[r2SCAN with semicore states] amorphous In-Ga-Zn-O (In:Ga:Zn = 1:1:4), O atom (bonded to 1 In and 3 Zn at 2.02 to 2.11 Å), melt-quench model no. 1, without defects (remark: such values missed their lab check; a learned potential made the glass): C_Q(¹⁷O) = -3.41 MHz